compound, space group, method, density of states within about 0.4 eV of the Fermi level [states/eV per atom]
Ta2VRu, P4/mmm, DFT (PBEsol), 0.596